Computed values

Crystal	Symmetry	System	Method	Result
BaBiCuSe3	#63	on the lattice of BaBiCuTe3	HSE	calculated minimum direct band gap 1.506 eV
CsOsBr6	#166	at 1 GPa	r²SCAN	volume per atom 34.7 Å³ per atom